1. Pt4SeS3 (P-4m2): r2SCAN band gap pressure coefficient 18.8 meV/GPa, theoretical dE_g/d ln V -2.42 eV, theoretical volume deformation potential of the minimum direct band gap -2.42 eV, B 128 GPa
2. orthorhombic SrBi₂S₄ (Cmcm, #63): r2SCAN+rVV10 band gap pressure coefficient -14.5 meV/GPa, theoretical dE_g/d ln V 0.92 eV, theoretical volume deformation potential of the minimum direct band gap 0.92 eV, B 63.0 GPa
3. monoclinic Hf(HPO₄)₂·H₂O (P2₁/c, #14): r2SCAN+rVV10 band gap pressure coefficient -14.3 meV/GPa, theoretical dE_g/d ln V 0.35 eV, theoretical volume deformation potential of the minimum direct band gap 0.06 eV, B 24.1 GPa
4. tetragonal Fe₄S₅ (P4/n, #85): r2SCAN+rVV10 band gap pressure coefficient -71.8 meV/GPa, theoretical dE_g/d ln V 1.62 eV, theoretical volume deformation potential of the minimum direct band gap 1.62 eV, d(log moment)/d(log volume) 0.25, B 22.5 GPa
5. tetragonal BiCrSnO₆ (P4₂nm, #102): r2SCAN+U band gap pressure coefficient 18.9 meV/GPa, theoretical dE_g/d ln V -3.57 eV, theoretical volume deformation potential of the minimum direct band gap -3.57 eV, d(log moment)/d(log volume) 0.19, B 188 GPa
6. K2Cu(SO4)2·6H2O (P21/c): r2SCAN band gap pressure coefficient -65.5 meV/GPa, theoretical dE_g/d ln V 1.76 eV, theoretical volume deformation potential of the minimum direct band gap 1.75 eV, B 26.9 GPa
7. alpha-LiBNH₅: r2SCAN+rVV10 band gap pressure coefficient 33.1 meV/GPa, theoretical dE_g/d ln V -0.69 eV, theoretical volume deformation potential of the minimum direct band gap -1.27 eV, B 20.9 GPa
8. rhombohedral Rb₂Sn(IO₃)₆ (R3̄, #148): r2SCAN band gap pressure coefficient -67.3 meV/GPa, theoretical dE_g/d ln V 1.82 eV, B 27.1 GPa
9. monoclinic Sr₆TiRu₂O₁₂ (C2/m, #12): r2SCAN band gap pressure coefficient -0.2 meV/GPa, theoretical dE_g/d ln V 0.03 eV, d(log moment)/d(log volume) 0.30, B 142 GPa
10. monoclinic YAg₂SbS₄ (P2/m, #10): r2SCAN band gap pressure coefficient -46.3 meV/GPa, theoretical dE_g/d ln V 3.07 eV, theoretical volume deformation potential of the minimum direct band gap -0.03 eV, B 66.4 GPa
11. orthorhombic NaAuBr₄·2H₂O (Pnma, #62): r2SCAN+rVV10 band gap pressure coefficient -90.7 meV/GPa, theoretical dE_g/d ln V 1.56 eV, theoretical volume deformation potential of the minimum direct band gap 1.61 eV, B 17.2 GPa
12. CdZn2Te3 (Cc): r2SCAN+rVV10 band gap pressure coefficient 89.0 meV/GPa, theoretical dE_g/d ln V -4.34 eV, theoretical volume deformation potential of the minimum direct band gap -4.34 eV, B 48.8 GPa